{"compound": "BiVC2", "space_group": "P3m1, #156", "system": "sheet, layer count 1", "method": "vdW-DF-C09", "density of states within about 0.2 eV of the Fermi level [states/eV per atom]": 0.483}
{"compound": "HfSiO4", "space_group": "P-421m, #113", "system": "(100) facet, slab thickness = 4.5 Å", "method": "DFT-PBEsol", "ionization energy [eV]": 8.18}
{"compound": "ScSbSeTe2", "system": "neutral antisite tellurium on the selenium sublattice in a sheet, 35-atom simulation cell, with respect to the elemental phases", "method": "SevenNet-0 (machine-learned potential)", "defect formation energy [eV]": 0.11}
{"compound": "Ga4AsP3", "space_group": "P-43m", "method": "DFT-PBEsol", "lattice constant a [Å]": 5.493}
{"compound": "fluorite-type PtAl2", "space_group": "Fm-3m, #225", "system": "(111) facet, slab thickness = 10.2 Å", "method": "DFT-PBE", "work function [eV]": 4.24}
{"compound": "Al4PAsSb2", "space_group": "R3m", "system": "(11-20) surface, 10.5 Å film", "method": "DFT-HSE06", "calculated band gap [eV]": 1.16}
{"compound": "Ru3Co", "space_group": "C2/m", "system": "(001) surface, 9.1 Å film", "method": "MACE-MPA-0 (machine-learned potential)", "surface energy [J/m2]": 2.61}
{"compound": "NiCuAl", "space_group": "P3m1, #156", "method": "DFT-r2SCAN", "density of states within about 0.4 eV of the Fermi level [states/eV per atom]": 0.569}
{"compound": "AuPS4", "space_group": "I-4, #82", "system": "(100) facet, slab thickness = 9.8 Å", "method": "DFT-PBE", "ionization energy [eV]": 5.89}
{"compound": "CoNi3GeSi3", "space_group": "Pm, #6", "system": "neutral germanium vacancy, 32 atoms per supercell", "method": "DFT-PBEsol", "density of states within about 0.4 eV of the Fermi level [states/eV per atom]": 0.383}
{"compound": "PtPdGe2", "space_group": "Pmn21, #31", "system": "(010) facet, slab thickness = 11.4 Å", "method": "PW91", "density of states within about 0.2 eV of the Fermi level [states/eV per atom]": 0.318}
{"compound": "Hf5Co4Ni", "space_group": "P4/mmm", "system": "Sc substituting for Hf (site 3 of 3), 10% Sc", "method": "DFT (LDA)", "density of states within about 0.4 eV of the Fermi level [states/eV per atom]": 0.958}